Q: What does HISS give for a Si vacancy near the interface of nitrided SiO2 on the polar faces of 4H-SiC (5.8 Å into the 4H-SiC from interface 1, the Si face, (0001), of 4H-SiC against nitrided SiO2, at a site bonded to 4 C) (remark: one site in one model; shallow levels aren't counted; the defect moves or rebonds away from this site; includes a wider rearrangement of the stack)?
A: The favoured charge state with the Fermi energy at the 4H-SiC VBM is 2 e and the stable charge state at the CBM of 4H-SiC is -2 e.